[r²SCAN] polar orthorhombic (Pca21) Hf0.5Zr0.5O2 with Tb on 6.25% of the cation sites and compensating vacancies on 1.56% of the O sites, stress-free, one quasi-random Hf15Zr15Tb2O63 cell: mean static dielectric constant at fixed strain = 23.8, ε_a at fixed strain (static, long axis) = 20.5, static relative permittivity ε_r along the b axis at constant strain = 25.2, κ along the polar axis c (static, fixed strain) = 25.6
[LDA] Al,Gd-codoped t-Hf0.5Zr0.5O2 (P42/nmc) with 3.12% Al and 3.12% Gd on the cation sublattice and 1.56% of O sites vacant for charge compensation, stress-free, one quasi-random Hf15Zr15AlGdO63 cell (remark: the same calculation in r2SCAN+rVV10 missed its lab check; functionals disagree widely): mean static dielectric constant at fixed strain = 41.5, lowest principal clamped static permittivity ε^S = 20.8, intermediate principal value of the clamped static dielectric tensor = 49.3, highest principal static k value at fixed strain = 54.5
[LDA] O-deficient Ca-doped monoclinic HfO2 (P21/c), 3.12% of cations replaced by Ca, 1.56% of O sites vacant to balance the dopant and 1.56% more vacant and uncompensated, stress-free, one quasi-random Hf31CaO62 cell (remark: not checked against measurements): mean static dielectric constant at fixed strain = 17.5, average ion-clamped dielectric constant ε_∞ = 5.13, lowest principal clamped static permittivity ε^S = 14.4, intermediate principal value of the clamped static dielectric tensor = 18.2, highest principal static k value at fixed strain = 19.7
[r²SCAN] t-Hf0.5Zr0.5O2:Pr (P42/nmc) with 12.5% Pr on the cation sublattice and 3.12% charge-compensating V_O on the O sublattice, stress-free, one quasi-random Hf14Zr14Pr4O62 cell (remark: the same calculation in r2SCAN+rVV10 missed its lab check; the tetragonal cell is distorted, and is tetragonal only on average; the atoms moved further after the cell was relaxed, which leaves some stress): mean static dielectric constant at fixed strain = 33.2, lowest principal clamped static permittivity ε^S = 24.8, intermediate principal value of the clamped static dielectric tensor = 35.7, highest principal static k value at fixed strain = 39.0
[r2SCAN+rVV10 with PBEsol's Born charges and ε∞] (P + Li)-doped rutile TiO2 (16-f.u. cell, Ti sites substituted with 3 P and 1 Li), lowest arrangement found, stress-free, space group P1, the ideal rutile cell's axes a ≤ b, single domain at 0 K and fixed strain (remark: this method missed its lab check; the rutile cell can't hold a distortion that may lower it; the cell is polar, so this may be a frozen ferroelectric's response; undoped rutile TiO2 comes out much too soft): mean static relative permittivity = 43.0, static dielectric constant along a = 36.6, static relative permittivity along the b axis = 42.0, ε_c(0) = 50.2
[LDA] HfO2 in the tetragonal P42/nmc phase with 3.12% barium and 3.12% tungsten substitution on the cation sublattice, stress-free, one quasi-random Hf30BaWO64 cell (remark: the same calculation in r2SCAN+rVV10 missed its lab check; the tetragonal cell is distorted, and is tetragonal only on average): mean static dielectric constant at fixed strain = 36.4, lowest principal clamped static permittivity ε^S = 23.9, intermediate principal value of the clamped static dielectric tensor = 32.9, highest principal static k value at fixed strain = 52.4
[LDA] anatase TiO2 with 1 Y for Ti and 1 P for Ti in 16 formula units, lowest arrangement found, stress-free, space group Pm, the ideal anatase cell's axes a ≤ b, single domain at 0 K and fixed strain (remark: the same calculation in r2SCAN+rVV10 missed its lab check; the cell is polar, so this may be a frozen ferroelectric's response): mean static relative permittivity = 43.6, static dielectric constant along a = 59.1, static relative permittivity along the b axis = 48.8, ε_c(0) = 23.0